DFT results

According to HSE06 on r2SCAN geometries, an O atom (bonded to 2 Ga and 1 Zn at 1.81 to 1.95 Å) (the lower in coupling of 2 such) in Ga-Zn-O in the amorphous phase (Ga:Zn at. ratio 1:1) (defect-free quenched configuration #7) (remark: such values missed their lab check; a learned potential made the glass) has a ¹⁷O NMR quadrupolar coupling parameter C_Q of 4.44 MHz.

At the DFT-r2SCAN level, an O atom (bonded to 4 In; 3.34 Å from the defect) at interstitial H (charge -1; as H on metal; nearest metals In at 1.8 Å, In at 2.2 Å, In at 2.8 Å, In at 3.0 Å and In at 3.3 Å) in In-Zn-O in the amorphous phase (In:Zn at. ratio 5:1) (remark: such values missed their lab check; a learned potential made the glass; the structure isn't a minimum in HSE06; usually not the lowest form at this charge) shows a ¹⁷O NMR quadrupolar coupling parameter C_Q of 3.49 MHz and a η (EFG) of 0.61.